Calculated properties

Formula & Symmetry & Case & Method & Remark & Surface energy [J/m²] & expt. \\
\hline
Cd$_5$Si$_2$As$_6$ (201) surface & P2$_1$2$_1$2$_1$ & - & r2SCAN+rVV10 & perhaps lowered by a distortion & 0.52 & - \\
Zr$_5$Al$_3$C (11$\bar{2}$2) surface & P6$_3$/mcm & - & r²SCAN & - & 1.85 & - \\
IrSbTe (100) surface & P2$_1$3 & - & r²SCAN & - & 1.05 & - \\
HfAs$_2$S$_2$ (0001) surface & P$\bar{3}$m1 & - & r2SCAN+rVV10 & - & 0.15 & - \\
YMgAu$_4$ (210) surface & F$\bar{4}$3m & - & r²SCAN & - & 0.92 & - \\
GeRuSe (100) surface & Pmn2$_1$ & - & r2SCAN+rVV10 & - & 1.46 & - \\
Lu$_5$Zr$_2$TiN$_8$ (11$\bar{1}$) surface & C2/m & - & r²SCAN & - & 1.43 & - \\
SrLaRh$_2$O$_6$ (100) surface & Pmn2$_1$ & - & r²SCAN & - & 1.40 & - \\
cubic perovskite CaCoH$_3$ (211) surface & - & - & r²SCAN & - & 1.19 & - \\
GeSi (10$\bar{1}$4) surface & R$\bar{3}$m & - & r²SCAN & - & 1.27 & - \\
ThSb2O7 & Imma & (011) surface & r²SCAN & - & 1.45 & - \\
iron trigallide (111) surface & P4$_2$/mnm & non-spin-polarized & r²SCAN & - & 1.39 & - \\
Zn$_2$SnAs$_2$Se (001) surface & I$\bar{4}$m2 & - & r²SCAN & - & 0.54 & - \\
zinc-blende indium phosphide (100) surface & F$\bar{4}$3m & - & r²SCAN & - & 0.96 & InP (F-43m): surface energy = 0.86 J/m² (single crystal, (110) face, indentation bend fracture) \\
Pt2Mo-type MoNi2 & Immm & (010) surface, no spin & r²SCAN & - & 2.86 & - \\
CaMg$_4$SnBi$_2$ (20$\bar{2}$1) surface & P6$_3$/mmc & - & r²SCAN & perhaps lowered by a distortion & 0.54 & - \\
Fe$_4$Ni$_3$ (01$\bar{1}$) surface & P$\bar{1}$ & - & r²SCAN & - & 2.45 & - \\
Rh$_3$Ga$_7$ (110) surface & Im$\bar{3}$m & - & r²SCAN & - & 0.99 & - \\
LiBaO (110) surface & P4/nmm & - & r²SCAN & - & 0.36 & - \\
Sr$_2$MgCdSn$_4$O$_{12}$ (0001) surface & R3 & - & r²SCAN & may be polar & 0.84 & - \\
niobium diphosphide (111) surface & C2/m & - & PBEsol & - & 1.64 & - \\
Nb$_2$I$_5$Br (011) surface & Pmmn & - & r2SCAN+rVV10 & - & 0.13 & - \\
Pd$_3$S$_2$ (10$\bar{1}$1) surface & R32 & - & r²SCAN & - & 0.61 & - \\
CsPrGaPS$_2$ (130) surface & Cmcm & - & r2SCAN+rVV10 & - & 0.48 & - \\
Mg2SnGeSb4 & I-4 & (102) surface & r²SCAN & - & 0.53 & - \\
aluminum phosphide (301) surface & P4$_2$/mnm & - & r²SCAN & - & 0.84 & - \\
trifluorosulfonium tetrafluoroborate (10$\bar{1}$1) surface & P6$_3$mc & - & r2SCAN+rVV10 & - & 0.17 & - \\
Bi$_2$FeGaO$_6$ (01$\bar{1}$2) surface & R3 & - & r2SCAN+U & - & 0.76 & - \\
NaSrCdAlS$_4$ (101) surface & Pc & - & r²SCAN & - & 0.41 & - \\
Cs2SnBr2F2 & Pnma & (401) surface & r²SCAN & - & 0.13 & - \\
Zr$_2$N (111) surface & P4$_2$/mnm & - & r²SCAN & - & 2.04 & - \\
Ag2Hg3Ga2S2Cl6 & P-1 & (-144) surface & r²SCAN & - & 0.13 & - \\